cubic Ni-Ir-Cu-Sn compound NiIrCuSn (space group F4̄3m, no. 216) was studied in DFT (r2SCAN), where its mean Bader charge on nickel atoms equals -0.01 e, its mean Bader charge on iridium atoms equals -1.02 e, its mean Bader charge on copper atoms equals 0.21 e and its mean Bader charge on tin atoms equals 0.82 e.